Calculated properties

gas-phase reaction TaCl4(acac) → TaCl3(acac) + Cl, acac: acetylacetonato by CCSD(T)//PBE0-D3(BJ) (remark: the program warned about an electronic state) => enthalpy of bond dissociation at 298 K 360.4 kJ mol⁻¹